zincblende zinc monosulfide (#216), interstitial H (H<sub>i</sub>), charge state +1, C_3v symmetry | PBEsol at r2SCAN's lattice | H–S bond length at the defect (64-site supercell, single k-point) 1.362 Å